DFT results

Within ωB97M-V/C-PCM//B3LYP-D4, the oxidative attack of aqueous HO₂⁻ on the Ge–Si bond of the Ge(OH)₂F–SiH₃ cluster model of SiGe (explicit solvation by 3 extra waters, 1 molar etchant, oxidation in more than one elementary step) (remark: this method missed its lab check; ωB97M-V's barriers for Ge and SiGe are far above those from measured etch rates) is found to have a maximum Gibbs energy rise from the reactants or any minimum to a later transition state at 25 °C of 86.6 kJ/mol and a per-bond log10 TST rate (rate in s⁻¹) for 1 M etchant at T = 25 °C of -2.4. Within r2SCAN+rVV10, anatase TiO2 with 1 Ce for Ti in 8 formula units (stress-free, space group Cmm2) (remark: not checked against measurements) is found to have a length of the shortest cell axis of 3.769 angstrom, a second-largest lattice parameter of 3.848 angstrom, a length of the longest unit-cell vector of 10.085 angstrom, a Vf.u. of 36.56 Å3 and a maximum atomic offset with respect to the ideal structure of 0.57 angstrom. aqueous-phase [BF(OH)₃]− (four-coordinate tetrahedral, total spin 0) was studied in ωB97M-V/SMD//B3LYP-D4 with no outer waters, where its B–F Wiberg BO equals 0.63 and its B–OH Wiberg bond index equals 0.79. The reaction SiMe3(NMe2) → C5H14NSi* + H* (by C-H scission, with the H going to the surface's N; SiMe3(NMe2) = (dimethylamino)trimethylsilane) on bare TiN(100) slab (at a gas pressure of 10 Pa, in a 1.16 nm² simulation cell) was studied in transition-state theory on optB88-vdW//r2SCAN+rVV10 (remark: r2SCAN+rVV10 missed its lab check on sticking probabilities; the product can fall back, so it assumes a further step that takes 1 s; with estimated vibrations), where its log10 of the site-normalized net reaction rate in s⁻¹ at 150 °C, with competing channels neglected equals -14.5, its log10 of the site-normalized net reaction rate in s⁻¹ at 250 °C, with competing channels neglected equals -14.9, its log10 of the site-normalized net reaction rate in s⁻¹ at 350 °C, with competing channels neglected equals -15.1 and its log10 of the site-normalized net reaction rate in s⁻¹ at 450 °C, with competing channels neglected equals -15.2. A Hf atom (in C8H22HfN3; bonded to 3 N, and to 2 O of the surface) of the adsorbed product of the step O-Hf(NEt2)3* + NH3 → O-Hf(NH2)(NEt2)2* + HNEt2 (earlier: Hf(NEt2)4 binds at O-H and loses NEt2 as HNEt2) on α-cristobalite SiO2(101) with 4.9 single silanols per nm² (coverage 0.61 per nm²) was studied in HSE06 ΔSCF on r2SCAN+rVV10 geometries (remark: its lab check passed, but had no case like this; its calibration, in a metal, may not carry over; the product may have lower forms; less sure for a transition metal in a compound), where its BE(Hf 4f7/2) relative to E_vac of the surface prior to adsorption (single-line experimental calibration) equals 20.99 eV. Within rev-vdW-DF2//r2SCAN+rVV10, the etch step *AlBr + *Br → AlBr2(g) (the Al is an adatom, and takes Br from the terrace) on NiAl(110) with 1.1 Br per nm² on its terrace (0.92 nm² cell) (remark: not checked against measurements; the open-shell product is less sure) is found to have an energy of reaction with the products at infinite separation of 2.74 eV and a product desorption energy of 2.95 eV. a (101) superlattice of rutile TiO2 and HfO2 (1 and 1 cation planes in turn, stress-free, space group Pc) was studied in r2SCAN+rVV10 (remark: not checked against measurements), where its computed band gap Eg equals 2.87 eV. An In vacancy defect (v_In) in bixbyite diindium trioxide in Ia3̄ (charge -2, spin 1/2, on the In site with 6 O at a mean 2.19 Å, about C1 symmetry, nucleus: In with 6 O at 2.09 to 2.28 Å, 4.91 Å from the atom with the most spin) was studied in r2SCAN on HSE06 geometries (remark: this charge is never the stable one; the isotropic part lacks core polarization), where its A_iso(¹¹⁵In) equals -42.8 MHz and its b(¹¹⁵In) (A∥ = a + 2b) equals 0.95 MHz. Randomly placed Si atoms on Rh sites in Rh in Fm-3m (2.9 per 100 lattice sites) was studied in DFT-PBEsol, where its typical nearest-neighbour Si–Si separation equals 4.17 angstrom, its typical distance d(Si–Rh) to the closest Rh atom equals 2.60 angstrom and its typical nearest-neighbour Rh–Rh separation equals 2.65 angstrom. Tetraisopropoxohafnium adsorbed on amorphous Si3N4 with 4.3 NH2 and 4.3 NH per nm² (2.33 nm² cell) was studied in transition-state theory on rev-vdW-DF2//r2SCAN+rVV10 (remark: not checked against measurements; one patch of a glass that a learned potential made; the slab has a lower form), where its molecular desorption activation energy from the local Arrhenius slope at 250 °C equals 1.61 eV, its log10 of the molecular desorption rate constant in s⁻¹ at 150 °C equals 4.2, its log10 of the molecular desorption rate constant in s⁻¹ at 250 °C equals 7.9, its log10 of the molecular desorption rate constant in s⁻¹ at 350 °C equals 10.4 and its log10 of the molecular desorption rate constant in s⁻¹ at 450 °C equals 12.2. An O vacancy (charge +1; the missing O was bonded to 3 Ga; nearest metals Ga at 1.8 Å, Ga at 2.4 Å, Ga at 2.8 Å, Ga at 2.9 Å and Ga at 3.1 Å) in a-In–Ga–Zn–O with cation ratio In:Ga:Zn = 1:4:1 was studied in HSE06 on r2SCAN geometries (remark: not checked against measurements; a learned potential made the glass; this form is never the stable one in HSE06), where its square root of the second central moment of the full EPR spectrum due to In, Ga and H hyperfine interactions equals 124.4 mT, its overall ESR hyperfine broadening from In, Ga and H nuclei (standard deviation σ, single dominant nucleus excluded) equals 7.8 mT and its spin participation ratio (as a fraction of a cell of about 170 atoms) equals 0.020. CHCHC bound to the Si-terminated (210) face of TiSi (unit cell with b < c < a) was studied in rev-vdW-DF2 (remark: this method missed its lab check), where its formation energy with CH₄(g) and H₂(g) as reference states equals 3.32 eV. One Cl2 molecule in organosilicate glass (SiCOH) with one methyl group to three Si (modelled as Si30C10O55H30) (at one cell's lowest site, centred 2.6 Å from the nearest atom of the undisturbed glass, closest contact Cl to H 2.91 Å, at rest) was studied in r2SCAN+rVV10 (remark: the glass is a bond-switching model), where its QTAIM charge of the molecule equals -0.01 e, its length of the intramolecular bond (r_intra) equals 1.990 angstrom, its maximum atomic displacement of the glass equals 0.16 angstrom and its host strain energy equals 0.01 eV. gaseous RhCp(CNMe)⁻ (doublet, anion of: (cyclopentadienyl)(methyl isocyanide)rhodium) was studied in ωB97X-D3(BJ), where its minimum center–ligand bond length r(Rh–C) equals 1.811 angstrom, its max. central atom-ligand distance d(Rh-C) equals 2.361 angstrom and its C–Rh–Cg angle (Cg = Cp ring centroid) equals 154 °. Within DFT-r2SCAN, an O atom (bonded to 3 In and 1 Zn; 2.68 Å from the defect) at an O vacancy holding one H (charge +1; as H on metal; the missing O was bonded to 3 In and 1 Ga; nearest metals In at 2.1 Å, Ga at 2.2 Å, In at 2.3 Å, In at 2.7 Å and Zn at 3.0 Å) in a-In–Ga–Zn–O with cation ratio In:Ga:Zn = 4:1:1 (remark: not checked against measurements; a learned potential made the glass; without the cell's charged background, about 0.2 eV higher per unit of positive charge; with the core hole its sign may differ) is found to have an initial-state contribution to the O 1s binding energy shift from the average over O atoms in the defect-free film of 0.58 eV and an O 1s binding energy shift in the initial-state approximation, relative to the same atom without the defect of 0.16 eV. Within HSE06 ΔSCF, a Zr atom (bonded to 6 O at 1.95 to 2.22 Å; 1.3 Å into the amorphous Hf0.5Zr0.5O2 from the interface) in a stack of amorphous Hf₀.₅Zr₀.₅O₂ film on amorphous SiO₂ (remark: atoms' shifts narrowly missed their lab check; one small model of the interface) is found to have a ΔBE(Zr 3d) vs. the amorphous Hf₀.₅Zr₀.₅O₂ interior mean of -0.14 eV.